Calculations on Ti5NbNi4 [No. 123] with r²SCAN yield a volume of 14.3 Å³ per atom.
Calculations on Tl3AtF2 [No. 11] with r2SCAN+rVV10 yield a volume of 27.7 Å³ per atom.
With r²SCAN, we obtain for K3Tl2AcO6 [C2/m] a volume of 17.2 Å³ per atom.
Calculations on Cs2AgAmBr6 [No. 225] with r2SCAN+rVV10 yield a volume of 35.7 Å³ per atom.
With r²SCAN, we obtain for Cu2Au2Ge [C2/m] a volume of 15.1 Å³ per atom.
Calculations on Nb2Co3Ir3 [No. 187] with r²SCAN yield a volume of 13.8 Å³ per atom.
With r²SCAN, we obtain for Mg5Pd6Al [No. 71] a volume of 15.4 Å³ per atom.
Calculations on RbSr2PuO5 [No. 71] with r²SCAN yield a volume of 17.8 Å³ per atom.